DFT results

gas-phase reaction BMe2(NEt2) → BHMe2 + EtN=CHMe by transition-state theory on ωB97M-V//PBE0-D3(BJ) (remark: not checked against measurements) → log10 of the high-pressure rate constant in s⁻¹ (200 °C) -12.6, log10 of the high-pressure rate constant in s⁻¹ (300 °C) -8.0, log10 of the high-pressure rate constant in s⁻¹ (400 °C) -4.8
gaseous IrOI, name: iodooxoiridium by ωB97M-V//ωB97X-D3(BJ) (remark: a ground state's spin is unsure) → Ir 5d share of the extra electron's orbital in the relaxed anion 56 %, O 2p share of the extra electron's orbital in the relaxed anion 29 %, Ir 6s share of the extra electron's orbital in the relaxed anion 6 %, I 5p share of the extra electron's orbital in the relaxed anion 6 %, root-mean-square radius of the extra electron's orbital in the relaxed anion 1.6 Å
the gas-phase dissociative electron attachment e⁻ + ZnH(NEtMe) → ZnH⁻ + NEtMe by PBE0-D3(BJ)//ωB97X-D3(BJ) (remark: not checked against measurements) → thermochemical threshold energy at 0 K 2.07 eV
amorphous InGaZnO4 (a-InGaZnO4), O atom (bonded to 3 In; 3.40 Å from the defect) at interstitial H (charge +1; as a hydroxyl; nearest metals Zn at 2.4 Å, In at 2.7 Å, In at 2.9 Å, Zn at 2.9 Å and In at 2.9 Å) by HSE06 on r2SCAN geometries (remark: such values missed their lab check; a learned potential made the glass; includes a lasting rearrangement of the glass) → quadrupole coupling C_Q of ¹⁷O 3.58 MHz
gas-phase reaction SiH3(NEt2) + NH3 → SiH2(NH2)(NEt2) + H2 by CCSD(T)//PBE0-D3(BJ) → reaction enthalpy at 298 K -56.4 kJ/mol
Rh3Se8 [R-3], r2SCAN structure by LAK + Boltzmann transport with a constant mean free path (remark: the same calculation in r2SCAN missed its lab check; so anisotropic that a polycrystal's value can lie far from the mean) → apparent carrier density from the size of the mean Hall coefficient at 295 K 0.402 ×10²² cm⁻³, Hall mobility at 295 K per nm of mean free path 4.13 cm²/(V s)
loss of one H atom from adsorbed Nb(CH3) to the surface, forming Nb(CH2)* and H*, on Si-terminated NbSi2(10-12) by rev-vdW-DF2 (remark: this method missed its lab check; the barrier may be too low, as DFT didn't follow the whole path) → activation barrier from the adsorbed reactant 1.12 eV
fragmentation of adsorbed Ta(CH3)2 into Ta(CH3) and CH3 adspecies on Si-terminated TaSi2(10-12) by rev-vdW-DF2 (remark: this method puts whole depositions too far uphill) → reaction energy (each species adsorbed separately) -0.49 eV
the gas-phase dissociation GeCl3(OH) → GeCl3 + OH by ωB97M-V//ωB97X-D3(BJ) (remark: not checked against measurements) → bond dissociation energy at 0 K 4.11 eV
1L-SnS2 on polar 1L-Ga2Se3 (α-In2Se3 type), 1×1 on 1×1 cells, the polar layer strained to fit by r2SCAN+rVV10 (remark: not checked against measurements) → biaxial strain of the α-In2Se3-type Ga2Se3 layer -3.21 %, biaxial strain of the SnS2 layer 0.00 %
the product complex of the gas-phase reaction WF6 + HOSiH2OSiH2OH → W(OSiH2OSiH2OH)F5 + HF, singlet; path: proton relay through the neighboring OH; second reactant: a molecular model of a pair of neighbouring silanols; surface modeled: silica by ωB97X-D3(BJ) → W-O distance (bond that the reaction forms) 1.81 Å, W-O Mayer bond order (bond that the reaction forms) 1.30, H-F distance (bond that the reaction forms) 0.95 Å, H-F Mayer bond order (bond that the reaction forms) 0.89, H-O distance (bond that the reaction forms) 0.97 Å, H-O Mayer bond order (bond that the reaction forms) 0.91
Co(0001) with a terrace Cl density of 1.2 per nm², etch step *CoCl + *Cl → CoCl2(g) (the Co is an adatom, and takes Cl from the terrace), in-plane supercell area: 0.84 nm2 by r2SCAN+rVV10 → zero-point correction to the activation barrier -0.02 eV